Simulation summary

C24H28N2O6 (space group P-1) / HSE06 hybrid DFT / theoretical minimum vertical gap between the valence and conduction bands 3.61 eV / theoretical E_g^SOC 3.56 eV
VRbBr3 (space group P-3c1) / HSE06 hybrid DFT / theoretical minimum vertical gap between the valence and conduction bands 4.18 eV
Pb3O4 (space group Pbam) / HSE06 hybrid DFT / theoretical minimum vertical gap between the valence and conduction bands 2.57 eV / theoretical E_g^SOC 1.82 eV / theoretical lowest direct energy gap with spin–orbit effects 2.54 eV; vs experiment: Pb3O4 (P42/mbc): band gap 2.1 eV (n-type)
Na2TlNbS4 (space group Fmm2) / r2SCAN+rVV10 / theoretical minimum vertical gap between the valence and conduction bands 2.26 eV / theoretical E_g^SOC 2.14 eV
Ra2RuF8 (space group C2/m) / HSE06 hybrid DFT / theoretical minimum vertical gap between the valence and conduction bands 2.82 eV
NaInBr2 (space group Fd-3m) / HSE06 hybrid DFT / theoretical minimum vertical gap between the valence and conduction bands 3.58 eV / theoretical E_g^SOC 2.91 eV
MoVSr2O6 (space group Cmme) / HSE06 hybrid DFT / theoretical minimum vertical gap between the valence and conduction bands 0.91 eV
BeGeAs2 (space group I-42d) / HSE06 hybrid DFT / theoretical minimum vertical gap between the valence and conduction bands 1.71 eV / theoretical E_g^SOC 1.18 eV / theoretical lowest direct energy gap with spin–orbit effects 1.59 eV
CuLaSrSe3 (space group P21/m) / HSE06 hybrid DFT / theoretical minimum vertical gap between the valence and conduction bands 1.46 eV / theoretical E_g^SOC 1.45 eV
BaYTe2F (space group P4/mmm) / HSE06 hybrid DFT / theoretical minimum vertical gap between the valence and conduction bands 1.49 eV / theoretical E_g^SOC 1.46 eV / theoretical lowest direct energy gap with spin–orbit effects 1.46 eV
mercury selenide (space group Pnma) / r2SCAN+rVV10 / theoretical minimum vertical gap between the valence and conduction bands 0.39 eV / theoretical E_g^SOC 0.39 eV; vs experiment: HgSe (F-43m): band gap 0.0 eV (zero-gap material)
EuK2Si4O10F (space group P21/m) / r2SCAN meta-GGA / theoretical minimum vertical gap between the valence and conduction bands 0.86 eV